DFT results

With r2SCAN, we obtain for Y2MgPt2 [Immm] a volume of 21.5 A^3/atom.
Calculations on CaAg2SnSe4 [Imma] with r2SCAN yield a volume of 23.4 A^3/atom.